First-principles data

- Zr2NbCN2 [I4/mmm]: r2SCAN magnetic moment per atom 0.00 μB per atom
- Li12Mo6O23Se [P1]: HSE06 magnetic moment per atom 0.00 μB per atom
- Sc$_{2}$Hf$_{5}$N$_{8}$ [I4/mmm]: r2SCAN magnetic moment per atom 0.00 μB per atom
- TiRh$_{3}$Al$_{2}$ [P$\bar{3}$m1]: r2SCAN magnetic moment per atom 0.00 μB per atom
- HfOS [P4/nmm]: r2SCAN magnetic moment per atom 0.00 μB per atom
- AuAl$_{7}$F$_{24}$ [I4/m]: r2SCAN0 magnetic moment per atom 0.00 μB per atom
- CsCu$_{5}$AuP$_{2}$ [P3m1]: r2SCAN magnetic moment per atom 0.00 μB per atom
- NaSr$_{4}$B$_{3}$N$_{6}$ [Im$\bar{3}$m]: r2SCAN+rVV10 magnetic moment per atom 0.00 μB per atom